DFT results

| formula | space group | system | method | remark | result |
|---|---|---|---|---|---|
| tetragonal FePtNi$_{6}$ | P4/mmm, no. 123 | neutral vacant Ni site (next to 4 Fe and 8 Ni), vs. pure elements, 32 atoms/cell | PET-OMat-S (machine-learned potential) | - | formation energy 1.69 eV |
| monoclinic Hf$_{2}$ZrSe$_{6}$ | C2/m, no. 12 | neutral Zr on the Hf site, 27-atom simulation cell | r2SCAN+D3(BJ) | - | mean outward shift of the defect site's first shell of neighbours 0.019 Å; largest shift of a host atom 0.020 Å |
| trigonal In$_{9}$Ga$_{3}$Se$_{9}$Te$_{2}$S | P31m, no. 157 | - | MACE-MPA-0+D3(BJ) (machine-learned potential) | - | bulk modulus 27 GPa |
| Ga$_{6}$InAlSb$_{6}$As$_{2}$ | Imm2, No. 44 | - | PBE | - | volume 29.3 Å³ per atom |
| tetragonal YFe$_{2}$Si$_{2}$(100) | I4/mmm, no. 139 | 3.9 Å slab | revPBE | doubtful: it includes the strain energy of another functional's geometry | surface energy 2.07 J/m² |
| rhombohedral Hf$_{2}$Ti$_{2}$CN$_{3}$ | R3m, no. 160 | neutral vacant Hf site (next to 6 N), 32-atom simulation cell | LDA | - | density of states within about 0.4 eV of the Fermi level 0.294 states/eV per atom |
| ScBiSb2Te6 | - | sheet | PBEsol | doubtful | ionization energy 4.87 eV |
| trigonal GaAlP$_{2}$(11$\bar{2}$0) | P3m1, no. 156 | 7.7 Å slab | PBEsol | - | electron affinity 3.99 eV |
| trigonal GaAl$_{2}$Sb$_{3}$(11$\bar{2}$0) | P3m1, no. 156 | 6.6 Å slab | PBE | - | mean distance to the nearest neighbour 2.690 Å; distance between the film's outermost nuclei 4.932 Å; shortest distance between two atoms 2.677 Å |
| SrCaAsI | Pmm2 | neutral Sr vacancy, 32-atom cell, from the pure elements | PBEsol | - | formation energy 2.53 eV |
| monoclinic GaAlAs$_{2}$ | Cm, no. 8 | neutral As on the Ga site (site 3 of 3), vs. pure elements, 36 atoms/cell | PBEsol | - | formation energy 1.92 eV |
| monoclinic Sb$_{2}$AsS$_{2}$ | C2/m, no. 12 | - | optB88-vdW | doubtful: the average over energy may be far from the value at the Fermi level itself, and can even change the other way | density of states within about 0.4 eV of the Fermi level 0.029 states/eV per atom |